Calculated properties

crystal	symmetry	system	method	remark	result
reaction Ir(MeCp)(cod)* → Ir(cod)* + (MeCp)* on Ir(211) precovered with 5.5 H per nm²	-	1.82 nm² cell, cod: 1,5-cyclooctadiene	r2SCAN+rVV10//rev-vdW-DF2	the same calculation in rev-vdW-DF2 missed its lab check on clean surfaces' barriers; any barrier to entering the layer is left out; the top lies below the separated reactants or products	transition-state level on the energy profile, with the gas-phase reactant as zero -3.72 eV
loss of one H atom from adsorbed HCOOH to the Mo(321) surface, leaving COOH* and H*, at a C6H6 precoverage of 1.2 per nm²	-	1.67 nm² surface supercell	optB88-vdW//rev-vdW-DF2	not checked against measurements	Δ_rE for separately adsorbed species -0.62 eV
BeTe	F-43m	in tension along [100], other stresses relaxed	r2SCAN	-	tensile Cauchy stress σ at a strain of 15% 12.4 GPa; tensile Cauchy stress σ at a strain of 17.5% 14.3 GPa; tensile Cauchy stress σ at a strain of 20% 16.1 GPa; tensile Cauchy stress σ at a strain of 22.5% 17.7 GPa; tensile Cauchy stress σ at a strain of 25% 19.2 GPa; tensile Cauchy stress σ at a strain of 27.5% 20.5 GPa
H3PO4-aided aqueous reaction of water with the SiGe model cluster SiH2(GeH3)-OH that breaks the Si–O bond	-	3 added explicit waters, c(etchant) = 1 mol/L, along the associative path	ωB97M-V/SMD//B3LYP-D4	this method missed its lab check; in ωB97M-V/SMD it lies below a neighboring minimum, so is no barrier from that side	Gibbs free energy of the first transition state (Si-O bond formation and H transfer) relative to the separated reactants at 25 °C 48.4 kJ/mol; ΔG(TS2, Si–O cleavage + H transfer) vs. separated reactants at 25 °C 52.3 kJ/mol
Si–O bond cleavage in SiF3-OSiH3 (a cluster model of SiO2) by H2F3⁻ in aqueous solution	-	3 added explicit waters, c(etchant) = 1 mol/L, along the associative path	ωB97M-V/SMD//B3LYP-D4	this method missed its lab check	gas-phase electronic contribution to the activation free energy at 25 °C 17.0 kJ/mol; continuum solvation contribution to the Gibbs energy of activation at 25 °C 15.2 kJ/mol; zero-point vibrational energy (ZPVE) contribution to the Gibbs energy of activation at 25 °C -2.9 kJ/mol; thermal enthalpy contribution to ΔG‡ at 25 °C 1.3 kJ/mol; activation entropy term −TΔS‡ at 25 °C -5.4 kJ/mol
CHCHCHC* → CHCHCC* + H* on η2-CuAl(001) (Al/Cu-terminated, axis convention b < c < a)	-	-	RPBE//rev-vdW-DF2	-	E_TS − E_IS, with the adsorbed reactant as initial state 1.95 eV
the reaction CH3CCHC(CH3)O* → CH3CCHCCH3* + O* on Al-terminated Ni2Al3(10-11)	-	-	harmonic transition-state theory on rev-vdW-DF2	this method missed its lab check on barriers	log10 of the forward rate coefficient in s⁻¹ at 200 °C 9.6; log10 of the forward rate coefficient in s⁻¹ at 300 °C 10.2; log10 of the forward rate coefficient in s⁻¹ at 400 °C 10.7; log10 of the reverse rate constant in s⁻¹ at 300 °C, per site at unit coverages -3.8
baddeleyite (ZrO2)	-	interstitial H paired with a Ta atom occupying a Zr lattice site (H_i–Ta_Zr), charge -1, spin 1/2, about C1 symmetry, nucleus: O with 3 Zr at 2.09 to 2.25 Å, 1 H at 2.17 Å and 1 Ta at 2.17 Å, 2.17 Å from the atom with the most spin	r2SCAN on HSE06 geometries	-	¹⁷O quadrupolar coupling constant C_Q -1.43 MHz; N↑ − N↓ in the atom's Voronoi cell 0.030 electrons
a 2-atom Mn cluster on monolayer MoSe2	-	unreacted with the surface	r2SCAN+rVV10	this method missed its lab check; rests on an intact structure that is metastable against reacting with the surface	energy difference between heaped or upright and flat-lying structures (former minus latter) 0.67 eV
Zn impurity at the coincidence-matched Ru(0001)/bilayer-graphene heterointerface	-	minimum-energy site, area per solute 0.82 nm², surface cells matched 13:16, θ = 13.9°, ε_graphene = -1% and -1%	r2SCAN+rVV10	an idealized interface, with no sites tried inside the graphene	d_min(Zn-Ru) at the Zn solute 2.62 Å; d_min(Zn-C) at the Zn solute 2.98 Å; net atomic charge of the Zn solute (Bader) 0.31 e; atomic volume of the Zn solute (Voronoi) 14.9 Å3
cubic BP	-	Pt atom occupying a B lattice site (PtB), using elemental reference phases for the atomic chemical potentials	rev-vdW-DF2 with HSE06 band edges	not checked against measurements	defect formation energy E^f for a mid-gap Fermi level 3.63 eV; equilibrium charge state for a mid-gap Fermi level 0.00 e
the gas-phase ion-pair formation e⁻ + Hdmamp → CH3C(CH2)(CH3)OH⁻ + NMe2⁺ (rearranged) + e⁻	-	parent molecule: 1-dimethylamino-2-methyl-2-propanol	CCSD(T)//ωB97X-D3(BJ)	not checked against measurements	E_th (thermochemical, 0 K) 8.49 eV
β-phase Si3N4 (0001) surface with areal densities of 6.0 NH2/nm² and 6.0 NH/nm²	-	band of the antisymmetric N-H stretch of weakly hydrogen-bonded NH2 bonded to Si (one mode per cell) at the reacting site before the step N-H* + SiCl4 → N-SiCl3* + HCl, 1.5 nm² supercell	rev-vdW-DF2	such values missed their lab check in r2SCAN+rVV10	harmonic frequency 3492 cm-1
aqueous cleavage of the Si-Ge bond of SiH-Ge at a corner of a ten-atom cage cut from silicon and capped with H, as on a (111) face, with Si elsewhere (a cluster model of SiGe) by water	-	pure water, 3 explicit water molecules added, via the associative pathway	ωB97M-V/SMD//B3LYP-D4	this method missed its lab check	ΔG(separated reactants → reactant complex) at 25 °C 19.0 kJ/mol; ΔG_TS1 vs. isolated reactants (Si–O bond making plus 2 H transfers, T = 25 °C) 103.9 kJ/mol; Gibbs free energy of the first intermediate (adduct) relative to the separated reactants at 25 °C 91.8 kJ/mol; Gibbs energy of the 2nd intermediate with respect to the infinitely separated reactants at 25 °C (bond ruptured, new group attached to the centre) 107.0 kJ/mol; ΔG‡ of TS3 (step with 2 H transfers) with respect to the separated reactants at 25 °C 111.6 kJ/mol; free energy of the product complex with respect to the isolated reactants at 25 °C -7.1 kJ/mol
chlorine interstitial in the subsurface region of Ti(0001)	-	1.9 chlorine atoms per nm², in the most stable of the sites lying up to 2.15 Å under the surface	rev-vdW-DF2	magnetic, but relaxed without spin	Δz of Cl from the topmost clean-surface atoms (positive outward) -0.49 Å; minimum Cl–Ti interatomic distance 2.32 Å; AIM atomic charge q_Cl -1.28 e
4H-SiC	P63mc	Zn atom occupying a Si lattice site (ZnSi), polytype 4H, site Si_h, q = -1, unpaired electrons: 1, N_def = 1E20 cm^-3, carrier scattering excluded, direction-averaged	PBEsol (partly with r2SCAN force constants) + T-matrix and Boltzmann transport	the same calculation in r2SCAN missed its lab check on dopants that give free carriers; the defect's scattering is probably a little low; leaves out scattering by the defect's spin or reorientation; rough, as its electronic state depends on the k-points; sensitive to a small gap between the defect's levels	reduction in lattice thermal conductivity at 300 K 61 %; defect contribution to the thermal resistivity at 300 K 3.6 m K/kW